Computed values

Re3PtS4Te4 [R3m, rhombohedral] by MACE-MPA-0 (machine-learned potential) -> wavenumber of the lowest-lying optical phonon at the Brillouin zone centre (negative if imaginary) 55.88 cm^-1
CuC4N6 [P42/mnm, tetragonal] by PET-OMat-S+D3(BJ) (machine-learned potential) -> wavenumber of the lowest-lying optical phonon at the Brillouin zone centre (negative if imaginary) -25.46 cm^-1
PbHgSSe [P2/m, monoclinic] by PET-OMAD-S (machine-learned potential) -> wavenumber of the lowest-lying optical phonon at the Brillouin zone centre (negative if imaginary) -92.66 cm^-1
ordered Ge0.75Si0.25 [P21/m, monoclinic], +2% (001) biaxial strain by Tersoff (force field) -> wavenumber of the lowest-lying optical phonon at the Brillouin zone centre (negative if imaginary) 106.2 cm^-1
InAlAs2 [P3m1], -2% biaxial strain in the (11-20) plane by HSE06 hybrid DFT -> wavenumber of the lowest-lying optical phonon at the Brillouin zone centre (negative if imaginary) 53.86 cm^-1
MgCd3S2Se2 [R3m, rhombohedral] by SevenNet-l3i5 (machine-learned potential) -> wavenumber of the lowest-lying optical phonon at the Brillouin zone centre (negative if imaginary) 30.57 cm^-1
La2CoAg [P4/mmm, tetragonal] by PET-OMat-S (machine-learned potential) -> wavenumber of the lowest-lying optical phonon at the Brillouin zone centre (negative if imaginary) 40.21 cm^-1
Mn4Co3Pt [P4/mmm] by DFT-LDA -> wavenumber of the lowest-lying optical phonon at the Brillouin zone centre (negative if imaginary) 87.19 cm^-1
MgZn4S3Se2 [R3m, rhombohedral] by DFT (PBEsol) -> wavenumber of the lowest-lying optical phonon at the Brillouin zone centre (negative if imaginary) 38.95 cm^-1
YPd2Al3 [P6/mmm] by PET-OMAD-S (machine-learned potential) -> wavenumber of the lowest-lying optical phonon at the Brillouin zone centre (negative if imaginary) 104.0 cm^-1
COS [R3m, rhombohedral], at 1.5 GPa by rVV10 -> wavenumber of the lowest-lying optical phonon at the Brillouin zone centre (negative if imaginary) 134.0 cm^-1
Ca2GaTaO6 [I4/m, tetragonal] by DFT (PBEsol) -> wavenumber of the lowest-lying optical phonon at the Brillouin zone centre (negative if imaginary) -129.0 cm^-1, relative permittivity εr (electronic contribution, averaged over directions) 4.566, static refractive index n(0) averaged over directions 2.137, birefringence n∥ − n⊥ relative to the optic axis 0.033
La2Pd4Al3Si [P-4m2, tetragonal] by SevenNet-0 (machine-learned potential) -> wavenumber of the lowest-lying optical phonon at the Brillouin zone centre (negative if imaginary) 11.08 cm^-1
Sc6UO12 [R-3, rhombohedral] by DFT (PBEsol) -> wavenumber of the lowest-lying optical phonon at the Brillouin zone centre (negative if imaginary) 133.0 cm^-1
Mo4IrRhAl6 [P-3m1, trigonal] by PET-OMAD-S (machine-learned potential) -> wavenumber of the lowest-lying optical phonon at the Brillouin zone centre (negative if imaginary) 82.16 cm^-1
Pd8Sn3 [C2/m, monoclinic] by DFT (PBEsol) -> wavenumber of the lowest-lying optical phonon at the Brillouin zone centre (negative if imaginary) 49.30 cm^-1